formula; functional; interfacial energy γ [J m-2]
NiAs on InAlAs2(110); r2SCAN; 0.89
V2AlC/ZnO(000-1) Schottky contact; r2SCAN; -3.53